[PET-MAD-S 1.6 (machine-learned potential)] Rb2AgTaS4 (space group Fddd): heat of formation = -1.26 eV/atom
[PBEsol] B2 MgSc (space group Pm-3m), relaxed from Pmma: heat of formation = -0.03 eV/atom
[SCAN] strontium titanate (SrTiO3) (space group P63/mmc) (remark: doubtful: it includes the strain energy of another functional's geometry): heat of formation = -3.48 eV/atom [experimental value: SrTiO3 (cubic, Pm-3m): formation enthalpy -1670.7 kJ/mol (298 K)]
[WC] InGaN2 (space group Pmc21) (remark: doubtful: it includes the strain energy of another functional's geometry): heat of formation = -0.26 eV/atom
[PBE] ZnIn2SnO6 (space group R-3): heat of formation = -1.47 eV/atom
[r²SCAN] cubic cobalt hexafluorozirconate: heat of formation = -3.28 eV/atom
[SCAN] WReS4 (space group P-6m2) (remark: doubtful: it includes the strain energy of another functional's geometry): heat of formation = -0.57 eV/atom
[optB88-vdW] PtSeTe (space group P3m1), P3m1 atomic arrangement with 75% mixed pairs (remark: doubtful: it includes the strain energy of another functional's geometry): heat of formation = -0.35 eV/atom